Compound & Space group & Functional & Remark & Magnetic moment [μB per atom] \\
\hline
cubic SmEuIr$_{4}$ & F$\bar{4}$3m & r2SCAN & 4f moments left out & 1.05 \\
tetragonal TaMoN & P4/nmm & PBEsol & - & 0.00 \\
LiScF4 & I41/a & r2SCAN & - & 0.00 \\
rhombohedral VCo$_{2}$Pd & R$\bar{3}$m & r2SCAN & - & 0.28 \\
orthorhombic LuMnPb$_{2}$ & Pbam & r2SCAN & - & 0.92 \\
trigonal Sm$_{3}$Mg$_{2}$Al & P$\bar{3}$m1 & r2SCAN & 4f moments left out & 0.00 \\
Ti4ZnBi2 & I4/mcm & r2SCAN & - & 0.70 \\
tetragonal K$_{4}$Ta$_{3}$O$_{10}$ & I4/mmm & r2SCAN & the magnetic order is undecided & 0.06 \\
rhombohedral Rh$_{3}$In$_{2}$Sn$_{2}$ & R$\bar{3}$m & r2SCAN & - & 0.00 \\
orthorhombic Cu$_{2}$CdSiTe$_{2}$Se$_{2}$ & Fmm2 & r2SCAN & - & 0.00 \\
tetragonal SrLa$_{2}$Ta$_{2}$N$_{6}$ & I4/mmm & r2SCAN & - & 0.00 \\
cubic Sc$_{3}$Al$_{5}$O$_{12}$ & Ia$\bar{3}$d & r2SCAN & - & 0.00 \\
hexagonal Sr$_{3}$GaN$_{3}$ & P6$_{3}$/m & r2SCAN & - & 0.00 \\
monoclinic Mn$_{4}$As$_{3}$ & C2/m & r2SCAN & the magnetic order is undecided & 0.60 \\
cubic ScAu$_{2}$Al & Fm$\bar{3}$m & r2SCAN & - & 0.00 \\
TmCrB4 & Pbam & r2SCAN & 4f moments left out & 0.00 \\
orthorhombic Zr$_{2}$VN$_{3}$ & Immm & r2SCAN & - & 0.00 \\
LuFe6Sn6 & P6/mmm & r2SCAN & - & 0.00 \\
tetragonal LaRuGe$_{3}$ & I4mm & r2SCAN & - & 0.00 \\
orthorhombic Th$_{3}$B$_{2}$C$_{3}$ & Cmmm & r2SCAN+rVV10 & - & 0.00 \\
orthorhombic NiTi$_{2}$O$_{5}$ & Cmcm & r2SCAN & - & 0.00 \\
orthorhombic Pd$_{4}$InAs$_{3}$ & Imm2 & r2SCAN & - & 0.00 \\
orthorhombic (SOF$_{3}$)(AsF$_{6}$) & Pnma & r2SCAN+rVV10 & - & 0.00 \\
hexagonal RuOs & P$\bar{6}$m2 & r2SCAN & - & 0.00 \\
orthorhombic BaPt$_{5}$Ge$_{2}$ & Immm & r2SCAN & - & 0.00 \\
cubic AgSn$_{3}$Te$_{4}$ & Pm$\bar{3}$m & r2SCAN+rVV10 & - & 0.00 \\
beta-VTeO$_{4}$ & - & r2SCAN & the magnetic order is undecided & 0.17 \\
monoclinic Ti$_{3}$FeAs$_{2}$ & P2$_{1}$/m & r2SCAN & - & 0.38 \\
GdCoGa2 & Cmmm & r2SCAN & - & 0.00 \\
cubic GeV$_{4}$Se$_{4}$S$_{4}$ & F$\bar{4}$3m & r2SCAN & the magnetic order is undecided & 0.00 \\
trigonal CaMg$_{2}$P$_{2}$ & P$\bar{3}$m1 & r2SCAN & - & 0.00 \\
rhombohedral SeF$_{6}$ & R$\bar{3}$ & r2SCAN+rVV10 & - & 0.00 \\